DFT results

In₇P₂As₂Sb₃ in I-4m2, no. 119, neutral Asᵢ defect, calculated in a cell of 28 atoms | DFT-r2SCAN | largest atomic shift in the host crystal 1.739 Å
Ag₂Au₄Ca in I4/mmm, no. 139, neutral Agᵢ defect, calculated in a cell of 28 atoms | DFT-r2SCAN | largest atomic shift in the host crystal 1.157 Å
SnGe5Te6 in Cm, neutral Te interstitial, 36-atom cell | DFT-r2SCAN | largest atomic shift in the host crystal 1.104 Å
Cd5HgSSe5 in R3, neutral Cd interstitial, 24-atom cell | DFT-r2SCAN | largest atomic shift in the host crystal 2.681 Å
Nb11Mo in C2/m, neutral Nb vacancy (site 5 of 5), 36-atom cell | DFT-r2SCAN | largest atomic shift in the host crystal 0.222 Å
Cd₆SSe₄Te in Cm, no. 8, neutral Hᵢ defect, calculated in a cell of 36 atoms | DFT-r2SCAN | largest atomic shift in the host crystal 1.328 Å
LuCaNaH₆ in P-6, no. 174, neutral Lu_Na defect, calculated in a cell of 54 atoms | DFT-r2SCAN | largest atomic shift in the host crystal 0.336 Å
Mo₂V₃ZrN₆ in P3m1, no. 156, neutral Cᵢ defect, calculated in a cell of 48 atoms | DFT-r2SCAN | largest atomic shift in the host crystal 0.225 Å